Calculated properties

Formula  Space group  System  Theory  Result
Pb2BiTaO6  P4/mmm  -  MACE-MPA-0 (machine-learned potential)  cell volume per atom 15.6 Å³ per atom
TiTaRu2  P4/mmm  +4.5% shear strain between [100] and [001]  GGA-PBEsol  mean NN distance 2.620 angstrom; minimum first-shell distance around Ru 2.603 angstrom; maximum distance from Ru to its first-shell neighbors 3.265 angstrom